ZrRuSn (P-62m) by PET-OMat-S (machine-learned potential) → Voigt–Reuss–Hill shear modulus 60.13 GPa, Young's modulus (Voigt–Reuss–Hill average) 158.8 GPa, elastic stiffness c11 228.5 GPa, elastic stiffness c12 112.4 GPa, elastic stiffness c13 121.6 GPa, elastic stiffness c33 170.7 GPa
tetragonal AgY₂ScC (silver yttrium scandium carbide) (P4/mmm) by PET-MAD-S 1.6 (machine-learned potential) → average volume per atom 22 Å³ per atom
SnGe7C2 (I-4m2), +1% biaxial strain in the (100) plane by DFT-PBEsol (remark: doubtful) → DOS within ~0.2 eV of EF 0.178 states/eV per atom
SnSe2 (R-3m) by HSE06+D3(BJ) (remark: doubtful: it includes the strain energy of another functional's geometry) → formation energy per atom -0.4 eV atom⁻¹; vs expt.: SnSe2 (P-3m1): formation enthalpy -125 kJ/mol (298 K)
rhombohedral ordered Hg₀.₈Zn₀.₂S₀.₄Te₀.₆ (R3m) by Stillinger-Weber (force field) → bulk modulus 51 GPa
trigonal Mg₄HgZnTe₆ (magnesium mercury zinc telluride) (P3m1) by DFT-PBEsol → bulk modulus 39 GPa
WSe2 (P63mc) by r2SCAN+D3(BJ)-ATM → total energy per atom referenced to the 2H (trigonal prismatic) polymorph 4.38 meV/atom
CaPdBi2O6 (R3) by DFT-r2SCAN → average volume per atom 14 Å³ per atom
monoclinic H₂Pb₂Se₂BrCl (Cm) by SCAN (remark: doubtful: it includes the strain energy of another functional's geometry) → formation energy per atom -0.6 eV atom⁻¹
triclinic Ge₄S₇O (P1) by r2SCAN+rVV10 → directionally averaged hole effective mass (harmonic mean) 0.727 m_0, GeO₂–GeS₂ mixing energy (P41212 endmembers as reference) 31.48 meV/atom
Mn2FeIn (F-43m) by MACE-MPA-0 (machine-learned potential) (remark: not the ground state; without LO-TO splitting) → highest optical phonon frequency at Γ 210 cm-1
trigonal CsRb₂At₃ (P3̄m1), biaxially strained by -0.5% in the (0001) plane by DFT (LDA) → energy relative to the unstrained structure 0.097 meV/atom, average in-plane stress (tensile positive) -0.059 GPa
rhombohedral intermetallic BaSrPdZn (R3m) by DFT-PBEsol (remark: doubtful) → average Fermi velocity 3.164 10⁵ m/s, ρλ along the c-axis 34.03 10⁻¹⁶ Ω m²
trigonal Li₃Lu₂ScTe₆ (lithium lutetium scandium telluride) (P3̄1m) by DFT (LDA) → LiLuTe₂–LiScTe₂ mixing energy (P3̄m1 endmembers as reference) 2.689 meV/atom
tetragonal Sr₂MnSnO₆ (strontium manganese tin oxide) (I4/m), biaxially strained by +1.2% in the (001) plane by DFT-HSE06 → average volume per atom 12 Å³ per atom
Fr2Na3Cl5 (C2/m) by HLE17 (remark: doubtful) → directionally averaged hole effective mass (harmonic mean) 4.770 m_0